Simulation summary

An F atom (bonded to 2 Zn of the surface) of reacted HF (split into F (on Zn) and H (on O)) on unfunctionalized (101̄0) face of ZnO in the wurtzite structure (adsorption density 0.75 nm⁻²) was studied in HSE06 ΔSCF on r²SCAN+rVV10 geometries (remark: its lab check passed, but had no case like this; other products may be lower), where its F 1s core-level binding energy (CLBE, from the surface's pre-adsorption vacuum level, aligned to one measured peak) equals 688.77 eV.